First-principles data

Within r2SCAN meta-GGA, PdIn6 in P4/mmm is found to have a calculated band gap of 0.00 eV. Within mBEEF, HfPd6Sn in P4/mmm (constrained to the HfRh6Sn lattice) is found to have a density of states within about 0.2 eV of the Fermi level of 0.168 states/eV per atom. Within r2SCAN meta-GGA, In4N3P in R3m is found to have a reflectance at 589 nm of 22.71 %, a refractive index at 589 nm of 2.752, an extinction coefficient at 589 nm of 0.408, a refractive index at 193 nm of 1.938 and an extinction coefficient at 193 nm of 1.722. Fr2TeCl6 in Fm-3m (under biaxial strain of +1.6% in the (110) plane) was studied in DFT (PBEsol), where its median energy of the optical transitions equals 6.503 eV, its energy relative to the unstrained cell equals 0.773 meV/atom and its mean in-plane stress, positive in tension equals 0.297 GPa. Within DFT (PBEsol), VCr4Mo2 in R-3m is found to have a calculated band gap of 0.00 eV. UIrSb in F-43m was studied in BEEF-vdW, where its elastic Debye temperature equals 198.0 K. Within DFT (PBEsol), Rh2Ni in P-3m1 (remark: without LO-TO splitting) is found to have a top optical phonon of 268 cm⁻¹. Within SevenNet-l3i5 (machine-learned potential), ScCr2B6 in P6/mmm (remark: without LO-TO splitting) is found to have a top optical phonon of 971 cm⁻¹. W3Mo2Ru3 in Pm was studied in rSCAN, where its density of states within about 0.2 eV of the Fermi level equals 0.972 states/eV per atom. Ti2Ag in I4/mmm (-2.25% uniaxial strain along [001]) was studied in HSE06 hybrid DFT, where its calculated band gap equals 0.00 eV. Hg3Mg5S7Se in P3m1 was studied in DFT-LDA (remark: doubtful: it includes the strain energy of another functional's geometry), where its energy of formation equals -1.01 eV per atom. Within SevenNet-l3i5 (machine-learned potential), Cd2SSe in P3m1 is found to have an elastic constant C44 of 12.95 GPa, a Poisson's ratio (Hill average) of 0.364, a longitudinal speed of sound in a polycrystal of 3.738 km/s, a transverse speed of sound in a polycrystal of 1.729 km/s and an elastic Debye temperature of 190.8 K. Within SevenNet-l3i5 (machine-learned potential), ScGaBr6 in Fm-3m is found to have a volume of 37.3 Å³ per atom. Within DFT (PBEsol), a 2D sheet of BiSbTe3 (uniaxial ε = +2% along the shortest lattice translation) is found to have a mean electron mass of 0.09 electron masses. Pb2SO in Pmma was studied in r2SCAN meta-GGA, where its volume equals 21.7 Å³ per atom. C2H6Hg in P21/c was studied in HSE06+D3, where its calculated smallest direct gap equals 5.350 eV. BaSrZrTiO6 in F-43m (uniaxial strain ∥ [001]: +4.5%) was studied in DFT (PBEsol) (remark: doubtful), where its hole mass (harmonic mean over directions) equals 1.252 m_e. Within DFT (PBEsol), CoNiGa2 in P4/mmm (P4/mmm order with 11% unlike pairs) is found to have an energy of formation of -0.37 eV per atom. Mg4CdHgTe6 in P1 was studied in BLYP+D3, where its calculated band gap equals 1.59 eV. Within PET-OMat-S (machine-learned potential), ZrNi2In3 in P6/mmm is found to have a shear modulus (Hill average) of 47.41 GPa, a Young's modulus (Hill average) of 124.2 GPa, an elastic constant C11 of 149.6 GPa, an elastic constant C12 of 80.44 GPa, an elastic constant C13 of 83.77 GPa and an elastic constant C33 of 188.9 GPa. Within AM05, Nb4W2Mo3 in P-3m1 is found to have a density of states within about 0.2 eV of the Fermi level of 0.572 states/eV per atom. Fr3RbCu4 in Pmmm (on the lattice of Fr3RbAu4) was studied in r2SCAN meta-GGA, where its mean distance to the nearest neighbour equals 3.660 Å and its mean distance from the Cu site to its first shell of neighbours equals 3.871 Å. InSb (indium(III) antimonide) in Pmna was studied in r2SCAN meta-GGA, where its density of states within about 0.4 eV of the Fermi level equals 0.497 states/eV per atom. V2TaC2 in C2/c was studied in HSE06 hybrid DFT, where its density of states within about 0.2 eV of the Fermi level equals 0.358 states/eV per atom, its shear modulus (Hill average) equals 136.4 GPa, its Young's modulus (Hill average) equals 345.5 GPa, its Poisson's ratio (Hill average) equals 0.267, its longitudinal speed of sound in a polycrystal equals 6.792 km/s and its transverse speed of sound in a polycrystal equals 3.829 km/s. Within rVV10, NiMnO2F2 in Cmmm (remark: not the ground state) is found to have a bulk modulus of 137 GPa. Hg3SeTe2 in Cm (atomic ordering with Cm symmetry) was studied in HSE06 hybrid DFT (remark: doubtful: it includes the strain energy of another functional's geometry), where its energy relative to the Cc order equals 1.852 meV/atom. Ti3Ni2Cu in P-3m1 was studied in r2SCAN meta-GGA, where its energy of formation equals -0.25 eV per atom. Within GLLB-SC, Cd6TiO8 in Fm-3m (at 6 gigapascals) (remark: doubtful: the differences between the cells may be largely numerical noise or rounding) is found to have a mean electron mass of 0.26 electron masses. Within MACE-MPA-0+D3(BJ) (machine-learned potential), Hf2SnS4Se2 in P3m1 (at 0.5 GPa) is found to have a volume of 22.5 Å³ per atom. When UB2C (β, rhombohedral, R-3m) is measured, the band gap is 0 eV (a metal, no gap). Within mBEEF, orthorhombic UB2C is found to have a calculated band gap of 0.00 eV. Ni8Sb2P in C2/m was studied in DFT (PBEsol) (remark: doubtful: it relaxed to a cell whose proportions differ from the given one's by over 8%), where its bulk modulus equals 183 GPa. Within MACE-MPA-0 (machine-learned potential), Ge7Si6C3 in R3m is found to have a shear modulus (Hill average) of 38.81 GPa, a Young's modulus (Hill average) of 101.8 GPa, an elastic constant C11 of 135.6 GPa, an elastic constant C12 of 59.80 GPa, an elastic constant C13 of 58.92 GPa and an elastic constant C33 of 188.9 GPa.